DFT results

Task: estimate the r2SCAN meta-GGA result for WC-type NbN (P-6m2).
Answer: magnetization M 0.00 μB/atom

Task: estimate the r2SCAN+D4 result for Hg3Br2 (Fdd2).
Answer: ρ 7.84 g/cm³ and energy above the lowest-energy combination of other phases 56 meV per atom

Q: What does r2SCAN meta-GGA give for the (10-2) surface of Y4Mg3Ir2 (P2/m)?
A: The work function Φ is 3.04 eV.

Q: What does isotropic Eliashberg theory in r2SCAN give for Ru<sub>3</sub>Al<sub>2</sub>B<sub>2</sub> (No. 65)?
A: The isotropic Migdal–Eliashberg critical temperature is 9.2 K.